Computed values

DFT-PBEsol run on YAlO3 in R32 finished: total (electronic + ionic) dielectric constant = 18.2 [lab value: YAlO3 (Pnma): static permittivity 15.7 (at microwave frequency)]
DFT-PBEsol run on FrAgCu2Se2 in C2/m, -2% biaxial strain in the (010) plane finished: total (electronic + ionic) dielectric constant = 7.5
DFT-r2SCAN run on SrGeF6 (strontium hexafluorogermanate) in Fm-3m, cubic, +2.4% (111) biaxial strain, out-of-plane dimension fixed finished: total (electronic + ionic) dielectric constant = 4.6
DFT-PBEsol run on CaSrSTe in R3m finished: total (electronic + ionic) dielectric constant = 12.4
DFT-PBEsol run on Cd3 S4 Se1 Zn2 in Cm, monoclinic (remark: doubtful) finished: total (electronic + ionic) dielectric constant = 9.9
DFT-r2SCAN run on Cd3 S5 Se1 Zn3 in P3m1, trigonal finished: total (electronic + ionic) dielectric constant = 9.2
DFT-PBEsol run on LiNbO3-type zinc metagermanate in R3c, rhombohedral, +1.8% shear deformation between [1-100] and [11-20] finished: total (electronic + ionic) dielectric constant = 18.9
DFT (LDA) run on In1 N4 Sc2 Y1 in Cmmm, orthorhombic (remark: doubtful) finished: total (electronic + ionic) dielectric constant = 107.6
DFT-r2SCAN run on Pb3O4 (trilead tetraoxide) in Pbam, orthorhombic finished: total (electronic + ionic) dielectric constant = 22.8 [lab value: Pb3O4 (P42/mbc): static permittivity 17.8]
DFT-PBEsol run on FrCsAgGaCl6 in F-43m (remark: doubtful) finished: total (electronic + ionic) dielectric constant = 10.4
DFT-PBEsol run on beta-TaNO in P21/c, -2% biaxial strain in the (001) plane finished: total (electronic + ionic) dielectric constant = 24.8
DFT-r2SCAN run on Au2 Cs3 P2 Rb1 in Pm, monoclinic (remark: doubtful) finished: total (electronic + ionic) dielectric constant = 14.2
DFT-PBEsol run on Cd1 Mg2 Te4 Zn1 in Cm, monoclinic, uniaxial strain ε = -0.75% along [010] finished: total (electronic + ionic) dielectric constant = 9.5
DFT-r2SCAN run on RbIO3 (rubidium iodate) in R3c, rhombohedral finished: total (electronic + ionic) dielectric constant = 7.5
r²SCAN+D3(BJ)-ATM run on Br2 I4 In1 Na1 Sr2 in P1, triclinic finished: total (electronic + ionic) dielectric constant = 8.8
DFT-r2SCAN run on B2 Cd1 O6 Si1 in R-3, rhombohedral, at the lattice parameters of CdB2GeO6 finished: total (electronic + ionic) dielectric constant = 10.6
DFT-PBEsol run on titanium(IV) oxide-II in Pbcn, orthorhombic, -1.5% (001) biaxial strain, out-of-plane dimension fixed finished: total (electronic + ionic) dielectric constant = 57.0 [lab value: unstrained TiO2 (rutile, P42/mnm): static permittivity 100 (298 K)]
DFT-r2SCAN run on Ba3 O7 Ti2 in Fmm2, orthorhombic, under an applied pressure of 5 GPa finished: total (electronic + ionic) dielectric constant = 122.8
SOGGA run on K2NiF4-type Ba2ZrO4, under an applied pressure of 3 GPa finished: total (electronic + ionic) dielectric constant = 39.5
r²SCAN+D3(BJ)-ATM run on Al1 F9 Sc2 in P-3m1, trigonal finished: total (electronic + ionic) dielectric constant = 6.4
DFT-r2SCAN run on Cl6 Ge1 K2 Sr1 in R3, rhombohedral finished: total (electronic + ionic) dielectric constant = 12.5
AM05 run on SrZnOTe in P63mc finished: total (electronic + ionic) dielectric constant = 12.1
r²SCAN+D3(BJ) run on Ga3 Ge2 O14 Sb1 Sr3 in P321, trigonal, -1.5% biaxial strain parallel to (0001) finished: total (electronic + ionic) dielectric constant = 14.9
DFT-PBEsol run on Ba1 S4 W1 in I4_1/amd, tetragonal finished: total (electronic + ionic) dielectric constant = 9.2
DFT-PBEsol run on Ag2 Au1 Rb1 S2 in C2/m, monoclinic, +1.6% (010) biaxial strain, out-of-plane dimension fixed finished: total (electronic + ionic) dielectric constant = 9.4
DFT-PBEsol run on Br1 Cl5 Cs3 Lu1 in P1, triclinic finished: total (electronic + ionic) dielectric constant = 7.1
DFT-r2SCAN run on CaTeO4 in P2/c, on the lattice of CaWO4 finished: total (electronic + ionic) dielectric constant = 10.2
DFT-PBEsol run on I3 K2 Rb1 in P-3m1, trigonal finished: total (electronic + ionic) dielectric constant = 5.4
DFT-PBEsol run on Li2CaSi in F-43m (remark: doubtful) finished: total (electronic + ionic) dielectric constant = 29.4
DFT-PBEsol run on ordered Hf0.5Zr0.5O2 in Pc, monoclinic, +1% (001) biaxial strain, out-of-plane dimension fixed finished: total (electronic + ionic) dielectric constant = 25.9 [lab value: Hf0.5Zr0.5O2 (alloy, Pca21): static permittivity 36 (10 nm film, 1 kHz, zero bias, oxygen-rich (10 s ozone dose), ferroelectric, small-signal capacitance)]
DFT-PBEsol run on BeMgSn2P4 in I-42m (remark: doubtful) finished: total (electronic + ionic) dielectric constant = 13.5
DFT-r2SCAN run on K3VO4 (tripotassium orthovanadate) in I-42m, tetragonal, -1% biaxial strain parallel to (001) finished: total (electronic + ionic) dielectric constant = 5.6